Simulation summary

Q: What does LDA give for Hf2WS3Te3 in No. 8?
A: The calculated band-gap energy is 0.00 eV.